Calculated properties

| crystal | symmetry | lab value | method | result |
|---|---|---|---|---|
| ZnCl₂ (zinc chloride) | I4̄2d, tetragonal | density = 2.91 g/cm³ (α); ZnCl2 (phase not stated): cohesive energy = 184.8 kcal/mol (298 K) | r²SCAN | density 2.92 g/cm³; E_compound − E_competing phases -747 meV/atom; atomisation energy per atom 2.74 eV atom⁻¹ |
| RbTlTeO3 | P21/c | - | r²SCAN+rVV10 | density 6.22 g/cm³; atomisation energy per atom 3.69 eV atom⁻¹ |
| LaMo2P2 | I4/mmm | - | r²SCAN | density 6.85 g/cm³; atomisation energy per atom 5.22 eV atom⁻¹; N(EF) 0.812 per eV per atom |
| half-Heusler LiMgBi | - | - | r²SCAN+rVV10 | density 5.18 g/cm³; E_compound − E_competing phases -78 meV/atom; atomisation energy per atom 2.52 eV atom⁻¹ |
| AgC₄N₃ | Ima2, orthorhombic | - | r²SCAN | density 2.63 g/cm³; E_compound − E_competing phases 506 meV/atom; atomisation energy per atom 5.46 eV atom⁻¹ |
| KSnF₃ (potassium tin fluoride) | R3c, rhombohedral | - | r²SCAN | density 3.62 g/cm³; atomisation energy per atom 4.02 eV atom⁻¹ |
| NaAlF₄ (sodium aluminum fluoride) | C2/m, monoclinic | - | r²SCAN | density 2.53 g/cm³; atomisation energy per atom 4.94 eV atom⁻¹ |
| AgBa₂O₃ (silver barium oxide) | Immm, orthorhombic | - | r²SCAN | density 6.55 g/cm³; E_compound − E_competing phases -46 meV/atom; atomisation energy per atom 4.62 eV atom⁻¹; N(EF) 0.10 per eV per atom |